Computed values

At the r²SCAN+rVV10 level, Ni3BaP2(100) (space group C2/m) (19.8 Å film) shows an E_vac − EF of 3.35 eV. At the DFT (PBEsol) level, a (0001) film of Ti4Al3 (about 11 Å thick, with In for the outermost Al) shows an E_vac − EF of 4.44 eV. At the DFT (r2SCAN) level, the (010) surface of Pt6Cu5Al (space group Cmmm) (11.7 Å film) shows an E_vac − EF of 5.09 eV. According to DFT (LDA), AlFeMnW(110) (space group F-43m) (10.3 Å film) (remark: doubtful) has an E_vac − EF of 5.09 eV. At the DFT (PBEsol) level, Nb3N2(10-11) (space group R-3c) (4.3 Å film) shows an E_vac − EF of 3.35 eV. According to DFT (r2SCAN), Pt3S2Se2Te2(010) (space group Cm) (5.8 Å film) (remark: doubtful) has an E_vac − EF of 5.11 eV. According to DFT (PBEsol), TlSe-type GaInSe2(100) (space group I4/mcm) (8.1 Å film) has an E_vac − EF of 5.04 eV. At the DFT (r2SCAN) level, AlRu4Ta2Ti(11-20) (space group R-3m) (10.9 Å film) shows an E_vac − EF of 4.67 eV. At the SG4 level, the (100) surface of V5Ge (space group Cmmm) (6.2 Å film) shows an E_vac − EF of 4.78 eV. At the DFT (LDA) level, the (110) surface of HfZrRuCo (space group F-43m) (6.7 Å film) shows an E_vac − EF of 4.04 eV. At the DFT (PBEsol) level, AuMgBa2(110) (space group P4/mmm) (11.4 Å film) shows an E_vac − EF of 2.48 eV. According to hybrid DFT (HSE06), RuTi2Si2(100) (space group P4/mbm) (6.1 Å film) has an E_vac − EF of 4.35 eV.